Computed values

formula  system  functional  remark  infrared intensity per cell for polarization perpendicular to the surface [km/mol]
hydroxylated α-cristobalite SiO2(101) (single silanols, 4.9 OH/nm²)  band of the Si-O stretch of OH bonded to Si (mixed with the bend of OH bonded to Si; motion of the slab's own bonds; the higher in wavenumber of 2 such; 2 modes per cell) at the reacting site after the step O-SiMe3* + AlMe2(OiPr) → O-AlMe(OiPr)* + SiMe4 (earlier: SiMe3(NMe2) binds at O-H and loses NMe2 as HNMe2), in-plane cell area of 1.6 nm²  GGA-PBEsol  not checked against measurements; the product may have lower forms  91